Simulation summary

compound & symmetry & system & functional & remark & cell volume per atom [Å3/atom] \\
\hline
Sb$_{4}$O$_{2}$S$_{2}$TeSe & P1 & - & r2SCAN+D3(BJ) & - & 24 \\
Pb$_{2}$Cr$_{3}$As$_{2}$O$_{2}$ & I$\bar{4}$m2 & biaxially strained by -3% in the (001) plane & HSE & doubtful: it relaxed to a cell whose proportions differ from the given one's by over 8% & 17 \\